Computed values

## monoclinic HfO2(001) between TaN(001) electrodes, Ta atom (bonded to 6 N at 2.13 to 2.37 Å; 4.3 Å into the electrode from the electrode's outer plane) in a stack
r2SCAN results
remark: one small model of the interface; the stack has a lower, rebuilt form
Bader charge of Ta (ground state): 1.97 e

## wurtzite Al0.75Sc0.25N with O on 12.5% of the anion sites and compensating vacancies on 4.17% of the cation sites, stress-free, one quasi-random Al34Sc12N42O6 cell
r²SCAN+rVV10 results
mean Born effective charge of O (perpendicular to c): -2.15 e
mean Born effective charge of O (along c): -2.49 e

## an adlayer of iPr-amd on Al/Co-terminated CoAl(110), 1.6 nm² cell, iPr-amd: N,N'-diisopropylacetamidinate
rev-vdW-DF2 results
remark: a forced packing, past saturation
work function (2.5 per nm²): 3.36 eV
mean Bader charge per adsorbate (2.5 per nm²): -0.66 e

## aqueous conversion of [Ni(C2F3O2)(H2O)5]⁺ (octahedral, triplet, ligand bound by 1 carboxyl O) to [Ni(C2F3O2)(H2O)4]⁺ (octahedral, triplet, ligand bound by 2 carboxyl O), balanced by liquid water; ligand, in any protonation state: trifluoroacetate
LC-ωPBE-D3(BJ)/SMD//B3LYP-D4 with no outer waters results
remark: not checked against measurements
standard Gibbs energy change at 25 °C: 17.2 kJ/mol

## Gd-doped zinc-blende Al0.83Sc0.17N (12.5% of cations replaced), zero stress, one Al34Sc8Gd6N48 special quasirandom structure (SQS)
PBEsol results
remark: the same calculation in HSE06 missed its lab check; 4f levels left out
computed band gap (counting any defect levels): 2.7 eV

## reaction MoH2(Cp)* → MoH2* + (Cp)* on Mo(111)
rev-vdW-DF2 results
Mo-C distance in the transition state (breaking bond): 3.19 Å
magnitude of the transition state's imaginary frequency (rigid slab): 100 cm-1
net Bader charge on the adsorbate in the transition state: -1.45 e
zero-point correction to the forward barrier: -0.17 eV

## MgO (Fm-3m), recoiling O atom, bonded to 6 Mg, 184-atom cell at 0 K, kicked about 3° off [211], 33° from pointing at a bonded neighbour, on a line that passes 1.1 Å from the Mg atom 1.8 Å ahead
r²SCAN molecular dynamics results
remark: this method missed its lab check in oxides; the pseudopotentials are a few % off in the closest collision; from the kinematics of one head-on collision with a free atom
minimum H ion energy to give the threshold recoil (for any lasting damage): 317 eV
minimum He ion energy to give the threshold recoil (for any lasting damage): 111 eV
minimum B ion energy to give the threshold recoil (for any lasting damage): 73.6 eV
minimum F ion energy to give the threshold recoil (for any lasting damage): 71.3 eV
minimum Ar ion energy to give the threshold recoil (for any lasting damage): 86.7 eV
minimum As ion energy to give the threshold recoil (for any lasting damage): 122 eV

## gaseous PbH
PBE0-D3(BJ) results
remark: spin-orbit coupling is treated only roughly
Pb-H distance (centre to ligand): 1.845 Å
intrinsic atomic orbital charge on the central Pb: 0.16 e
Bader charge on the central Pb: 0.38 e

## amorphous multicomponent oxide with In, Ga and Zn cations in a mole ratio of 2:1:1, O atom (bonded to 3 In and 1 Ga at 1.88 to 2.39 Å), defect-free, melt-quenched sample 5
r²SCAN with semicore states results
remark: such values missed their lab check; a learned potential made the glass; the sign means little, as η is near 1
quadrupole coupling C_Q of ¹⁷O: -1.40 MHz

## AlF3 in the amorphous phase, reaction Al(C2H5)3* → Al vacancy + Al(C2H5)3(g) at a top Al atom (originally bonded to 5 F), 1.39 nm² supercell
ωB97M-V//r²SCAN+rVV10 results
remark: not checked against measurements; a state may be metastable; one site of one small amorphous model
desorption energy of the etch product: 2.15 eV

## wurtzite GaN (P63mc), Sc on Ga's site next to a vacancy of Ga, net spin 3 μB at charge 0 and 2 μB at charge -1
DD-r²SCAN results
remark: the spin is unsure; such values missed their lab check
emission width at 0 K (electron capture at charge 0): 0.37 eV
emission width at 0 K (hole capture at charge -1): 0.34 eV

## gas-phase reaction HfCpCl3 → HfCl3 + Cp
a collision-limit estimate on ωB97M(2)//PBE0-D3(BJ) with Lindemann falloff results
remark: not checked against measurements
log10 of an upper bound on the rate constant in s⁻¹ (300 °C, in 100 Pa of N2): -20.3

## isolated neutral Mg–Zn atom pair, lowest-energy state found, zero impact parameter, as a function of c.m. collision energy
scalar-relativistic Hartree-Fock results
remark: not checked against measurements
distance of closest approach (at 1000 eV): 0.4462 Å
distance of closest approach (at 3000 eV): 0.2946 Å

## Al replacing N in the TiN(001)/m-ZrO2(010)/TiN(001) MIM stack, 2.4 Å from the electrode's outer plane at interface 1, at a site bonded to 5 Ti, 9.2×10¹³ per cm²
HSE06 results
remark: one site in one model; the defect moves or rebonds away from this site; includes another atom's leaving its site; includes a wider rearrangement of the stack; a hybrid's energy for a metal is a doubtful reference; not checked against measurements
formation energy at the electrode's Fermi level (against fcc Al and N2 molecules): 2.81 eV

## otherwise clean silicon(001)-2×1, strained by −3.0% in-plane, reaction SiH2* → SiH* + H* (decomposition of an adsorbed fragment; the group's H moves to a surface Si atom that is bonded to its site) bridging neighbouring atoms of two dimers in one row (Si and Si), 2.22 nm² supercell
rev-vdW-DF2//r²SCAN+rVV10 results
remark: r2SCAN+rVV10 missed its lab check on barriers; a spin crossing wasn't calculated; a state with two lone dangling bonds may have a lower, spin-polarized form
activation barrier: 0.75 eV

## interstitial Ru in organosilicate glass (SiCOH) with a CH3/Si ratio of 2/3, defect charge +2, E_F at mid-gap, mean over cells (lowest-energy site in each)
r2SCAN results
remark: not checked against measurements; the glass is a bond-switching model
solution energy (against bulk Ru): 7.08 eV
solution energy (against a free Ru atom): 0.81 eV

## InGaZnO4 (P2/m), Li on Zn's site next to N on O's site, Ga and Zn ordered in rows, charge +3, spin 1/2, on the O site with 2 Ga and 2 Zn at a mean 1.99 Å, about C1 symmetry, nucleus: N with 2 O at 1.32 to 1.38 Å and 1 Li at 1.86 Å, part of the defect and with the most spin
PBEsol on HSE06 geometries results
isotropic ¹⁴N hyperfine coupling a: 22.3 MHz
axial ¹⁴N hyperfine coupling b (A∥ = a + 2b): 34.3 MHz
quadrupole coupling eQVzz/h of ¹⁴N: 5.11 MHz
net spin on the atom (in its Voronoi cell): 0.553 electrons

## β-Si3N4 (#176), N monovacancy complexed with Ge substituting for Si (V_N–Ge_Si), N site with 3 Si ligands, mean bond length 1.73 Å, net spin moment 1 μB when the charge is 0 and 0 μB when it is -1, metastable geometry at charge -1
HSE06 results
transition level above valence band (0/-1): 2.98 eV
transition level below conduction band (0/-1): 2.79 eV

## Y_Mo in free-standing monolayer 2H-MoS2
r²SCAN+rVV10 results
remark: not checked against measurements
formation energy when neutral (from hcp Y and bcc Mo): 0.93 eV

## cubic BAs, Zr substituting for B (Zr_B), charge state +1, off-center Zr, free-carrier scattering neglected
r²SCAN + T-matrix and Boltzmann transport results
remark: this method missed its lab check on dopants that give free carriers
threshold defect concentration (lowering the lattice thermal conductivity at 300 K by 10%): 2.8e+17 cm⁻³
threshold defect concentration (lowering the lattice thermal conductivity at 300 K by 50%): 2.9e+18 cm⁻³

## gas-phase reaction Al(N(CH3)2)2(EtCp) → Al(N(CH3)2)(EtCp) + N(CH3)2
CCSD(T)//PBE0-D3(BJ) results
remark: not checked against measurements
reaction enthalpy at 298 K: 359.6 kJ/mol

## monoclinic HfO2 (#14), O monovacancy complexed with F substituting for O (V_O–F_O), on O bonded to 3 Hf at 2.08 Å on average and O bonded to 3 Hf at 2.08 Å on average, magnetization 0 μB per cell at charge +3 and 1 μB per cell at charge +2
r2SCAN results
remark: the pair isn't bound at some charges; such values missed their lab check
relaxation energy (charge +3, from the geometry of charge +2): 1.24 eV
Huang Rhys factor (charge +3, from the geometry of charge +2): 42
effective phonon energy (charge +3, along the +3/+2 configuration coordinate): 25 meV
relaxation energy (charge +2, from the geometry of charge +3): 1.22 eV
Huang Rhys factor (charge +2, from the geometry of charge +3): 40
effective phonon energy (charge +2, along the +3/+2 configuration coordinate): 25 meV

## reaction Ir(MeCp)(cod)* → Ir(cyclo[C(CH2)CHCHCHCH])(cod)* + H* on Ir(111) precovered with 1.2 (MeCp) per nm², 1.61 nm² cell, cod: 1,5-cyclooctadiene
harmonic transition-state theory on RPBE//rev-vdW-DF2 results
remark: may be too fast, as any rise to the separated fragments isn't counted; the reactant is unbound in this method, so this means little
log10 of the forward rate constant in s⁻¹ (200 °C): 2.3
log10 of the forward rate constant in s⁻¹ (300 °C): 4.1
log10 of the forward rate constant in s⁻¹ (400 °C): 5.4

## reaction Ru(cyclo[C(C(CH3)2)CHCHC(CH3)CHCH])* → Ru* + cyclo[C(C(CH3)2)CHCHC(CH3)CHCH]* on Ru(0001)
optB88-vdW//rev-vdW-DF2 results
remark: this method puts whole depositions too far uphill
reaction energy (each species adsorbed separately): -0.48 eV